Calculated properties

an O vacancy near the interface of monoclinic HfO2(001) on amorphous SiO2, 0.5 Å into the monoclinic HfO2 from interface 2, at a site bonded to 2 Hf + 1 Si by TASK (remark: one site in one model; includes a wider rearrangement of the stack; the same calculation in HSE06 missed its lab check) => transition level above valence band of monoclinic HfO2 (+2/+1) 2.77 eV, transition level above valence band of monoclinic HfO2 (+1/0) 3.41 eV